{"compound": "AlAs", "space_group": "#216", "system": "recoiling Al atom, struck atom coordinated to 4 As, 144 atoms per cell, 0 K, momentum transfer along [0.27 -0.77 1], 48° off the direction to a bonded atom, Al lying 3.9 Å downrange at a lateral offset of 1.0 Å", "method": "r²SCAN molecular dynamics", "remark": "not checked against measurements", "threshold displacement energy (for any lasting damage) [eV]": 10.4, "threshold displacement energy (for a Frenkel pair, not necessarily of the struck atom) [eV]": 10.4}